Computed values

compound & space group & case & functional & cell volume per atom [A^3/atom] \\
\hline
B$_4$N$_7$Sc$_3$ & Cm & at 2 GPa & rVV10 & 11.5 \\
SeTeZn$_2$ & P3m1 & - & PET-OMat-S (machine-learned potential) & 26.6 \\